Simulation summary

Crystal; Symmetry; Case; Theory; Remark; Result; expt.
InF3; R-3c; Pb substituting for In, 1 in 8; PBEsol; -; "calculated widest gap near the Fermi level 2.181 eV; calculated gap between filled and empty levels 0.150 eV"; undoped InF3 (R-3c): band gap = 8.2 eV
CdZn5S3Se3; P3m1, no. 156; Ga_Zn (site 5 of 5), Ga doping level: 5%; r2SCAN; doubtful: the moment doesn't fit the electron count, so bands are partly filled on this k-mesh; "calculated widest gap near the Fermi level 0.939 eV; calculated gap between filled and empty levels 0.000 eV"; -
Sb2FeGaO6; R3; Ge substituting for Sb (site 2 of 2), 1 in 6; HSEsol; -; "calculated widest gap near the Fermi level 1.468 eV; calculated gap between filled and empty levels 1.468 eV; net spin moment of the cell 14 μB; largest spin moment on one atom 4.175 μB"; -
Ge3Si3N8; Pm, no. 6; O_N (site 4 of 8), O doping level: 12.5%; PBE; -; "calculated widest gap near the Fermi level 0.959 eV; calculated gap between filled and empty levels 0.140 eV"; -
GeSi7; P3m1, no. 156; -; HSE06@PBE; -; "calculated widest gap near the Fermi level 1.043 eV; calculated gap between filled and empty levels 1.043 eV"; -
cubic ZrO2; Fm-3m, no. 225; H_i^×, 24-site supercell; HSE06@PBE; -; "calculated widest gap near the Fermi level 2.938 eV; calculated gap between filled and empty levels 2.938 eV; net spin moment of the cell 1 μB; largest spin moment on one atom 0.214 μB"; undoped ZrO2 (cubic fluorite, Fm-3m): band gap = 5.8 eV (indirect)
CsRbCl2; P4/mmm, no. 123; Se_Cl (next to 4 Cs and 2 Rb), sublattice concentration 1/16; PBEsol; -; "calculated widest gap near the Fermi level 3.313 eV; calculated gap between filled and empty levels 0.000 eV"; -
In2GaAlN4; Pm; -; r2SCAN; -; "calculated widest gap near the Fermi level 1.031 eV; calculated gap between filled and empty levels 1.031 eV"; -